Calculated properties

formula & symmetry & case & theory & remark & result \\
\hline
F at the Σ17 (530)[001] symmetrical tilt grain boundary in body-centred cubic Mo & - & 0.87 nm² per solute atom & PBEsol & only its sign in r2SCAN was checked against measurements & Rice-Wang ΔW_sep per solute, most favorable free-surface site on either side of the fracture (< 0 embrittling) -3.39 eV \\
*CH3N(CH)CH2CH2N(CH2)CH3 → *CH3N(C)CH2CH2N(CH2)CH3 + *H on the Al/Co-terminated CoAl(110) facet & - & - & harmonic transition-state theory on rev-vdW-DF2 & this method missed its lab check on barriers & log10 k_fwd (s⁻¹) at 200 °C 11.8; log10 k_fwd (s⁻¹) at 300 °C 12.2; log10 k_fwd (s⁻¹) at 400 °C 12.5; log10 of the reverse rate coefficient in s⁻¹ per surface site at 300 °C, for unit coverages of the reacting species -2.0 \\
F⁻-mediated splitting of Si(OH)3-NHSi(CH3)3 (SiCN model cluster) at its Si–N bond under aqueous conditions & - & explicit solvation by 3 further H2O, 1 mol dm⁻³ etchant, by an associative mechanism & r²SCAN-D4/SMD//B3LYP-D4 & this method missed its lab check; in ωB97M-V/SMD it lies below a neighboring minimum, so is no barrier from that side & relative Gibbs energy of TS1 (Si-F formation, 25 °C, separated reactants taken as zero) 38.0 kJ/mol \\
layered hexagonal (held flat) GaN with As on 8.33% of the anion sites & - & stress-free, Ga48N44As4 cell & LDA & not checked against measurements & relative energy with respect to the wurtzite phase 528.5 meV per formula unit \\
a-InGaZnO4 & - & O atom (bonded to 2 In and 2 Zn; to 2 In and 1 Zn without the defect; 2.40 Å from the defect) at interstitial H (charge -1; as H on metal; nearest metals Zn at 1.7 Å, Zn at 1.8 Å, In at 2.2 Å, Zn at 2.5 Å and In at 3.2 Å) & r2SCAN & such values missed their lab check; a learned potential made the glass; usually not the lowest form at this charge & ¹⁷O quadrupole coupling constant (C_Q) -4.01 MHz; quadrupolar asymmetry parameter η_Q 0.84 \\
ThCr2Si2-type BaRu2As2 & I4/mmm & r2SCAN-relaxed structure & LAK + Boltzmann transport with a constant relaxation time & the same calculation in r2SCAN missed its lab check on Hall coefficients for a constant mean free path & low-field Hall coefficient R_0 for H ∥ a at T = 295 K 5.39 ×10⁻¹⁰ m³/C; normal Hall coefficient at 295 K in a weak magnetic field parallel to c (negative for n-type conduction) -8.31 ×10⁻¹⁰ m³/C; ordinary Hall effect (OHE) coefficient averaged over orientations at 295 K (weak field, negative for electrons) 0.823 ×10⁻¹⁰ m³/C \\
O-site vacancy in 3:1 In:Ga amorphous oxide (cation atomic ratio) & - & averaged over samples & HISS + transition-state theory with r²SCAN prefactors & a learned potential made the glass; not checked against measurements & log₁₀ D_eff (cm² s⁻¹) at 100 °C, accounting for trapping in charge state 0, with the Fermi level at the conduction-band minimum -22.8; log₁₀ D_eff (cm² s⁻¹) at 200 °C, accounting for trapping in charge state 0, with the Fermi level at the conduction-band minimum -18.2; log₁₀ D_eff (cm² s⁻¹) at 300 °C, accounting for trapping in charge state 0, with the Fermi level at the conduction-band minimum -15.2; log₁₀ D_eff (cm² s⁻¹) at 400 °C, accounting for trapping in charge state 0, with the Fermi level at the conduction-band minimum -13.1 \\
single Si dopant replacing a host atom 4.7 Å under the Al(111) surface & - & - & rev-vdW-DF2 & this method missed its lab check on pure metals & substitutional energy of Si at the Al site (μ_Si and μ_Al from the pure solids) 0.46 eV \\
clean p(2×2)-reconstructed Si(100) surface with asymmetric (buckled) dimers after uptake of 3.4 HBr/nm² & - & reaction HBr(g) → HBr(surface, split or whole), periodic surface cell, 1.18 nm² in area & rev-vdW-DF2//r²SCAN+rVV10 & r2SCAN+rVV10 missed its lab check on metals & mean reaction energy between zero coverage and this coverage -2.81 eV; average reaction energy from 1.7 per nm² to this coverage -2.85 eV \\
interstitial H near the interface of amorphous HfO2 on amorphous InGa3Zn2O8 & - & 0.9 Å into the amorphous InGa3Zn2O8 from interface 1, bonded to 1 O at charge +1, bonded to 1 O at charge -1, Fermi level at the VBM of amorphous InGa3Zn2O8, against H2 molecules & HISS & one site in one model; not checked against measurements & formation energy of the defect with charge q = +1 -4.27 eV \\
free pair of neutral lanthanum and tungsten atoms & - & lowest potential curve found, separated-atom asymptote set to zero & scalar-relativistic Hartree-Fock & not checked against measurements & interaction potential at an internuclear distance of 0.9 Å 508.3 eV; interaction potential at an internuclear distance of 1 Å 321.9 eV \\
Mg/Ta co-substituted AlN in the layered hexagonal phase, kept flat, with cation-site fractions of 25% and 12.5%, respectively & - & wz (0001) in-plane lattice, ε_∥ = -1%, 1 SQS, Al30Mg12Ta6N48 & HSE06 on r²SCAN+rVV10 geometries & not checked against measurements & energy referenced to the wurtzite film 298.2 meV per formula unit \\
TaBe3 & R-3m & r2SCAN-relaxed structure & LAK + Boltzmann transport with a constant relaxation time & the same calculation in r2SCAN missed its lab check on Hall coefficients for a constant mean free path; the mean Hall coefficient's sign depends on the scattering that is assumed & low-field Hall coefficient R_0 for H ∥ a at T = 295 K 3.88 ×10⁻¹⁰ m³/C; normal Hall coefficient at 295 K in a weak magnetic field parallel to c (negative for n-type conduction) -1.19 ×10⁻¹⁰ m³/C; ordinary Hall effect (OHE) coefficient averaged over orientations at 295 K (weak field, negative for electrons) 2.19 ×10⁻¹⁰ m³/C \\
ZrAl & Cmcm & randomly placed Al atoms on Zr sites, 6.2 per 100 lattice sites, or 12% of the Zr sites & PBEsol & - & root-mean-square displacement of atoms from their ideal lattice positions 0.16 angstrom; largest principal strain against the perfect crystal at equal volume (in any cell, uncertain by up to 2 points) 2.3 % \\
ZB GaAs & - & vacancy on the Ga sublattice adjacent to an O-on-As substitution, charge 0, spin 1, about Cs symmetry, nucleus: Ga with 4 As at 2.44 to 2.47 Å, 2.44 Å from the atom with the most spin, mean of 2 alike & DD-PBE0 on HSE06 geometries & the isotropic part lacks core polarization & ⁶⁹Ga isotropic hyperfine coupling -16.6 MHz; anisotropic part (A∥ − a_iso)/2 of the ⁶⁹Ga hyperfine interaction 1.52 MHz \\
Y2B3C2 & Cmmm & r²SCAN geometry, a < c < b setting & r²SCAN + Boltzmann transport with a constant relaxation time & this method missed its lab check on Hall coefficients for a constant mean free path; a component's sign depends on the scattering that is assumed & low-field Hall coefficient R_0 for H ∥ a at T = 295 K 0.618 ×10⁻¹⁰ m³/C; ordinary low-field Hall coefficient R_H for B ∥ b at 295 K (negative for electrons) -0.732 ×10⁻¹⁰ m³/C; normal Hall coefficient at 295 K in a weak magnetic field parallel to c (negative for n-type conduction) 4.63 ×10⁻¹⁰ m³/C; ordinary Hall effect (OHE) coefficient averaged over orientations at 295 K (weak field, negative for electrons) 1.51 ×10⁻¹⁰ m³/C \\